When rhombohedral Sn2AgSb in R-3m is calculated with LDA, the heat of formation is 0.04 eV/atom.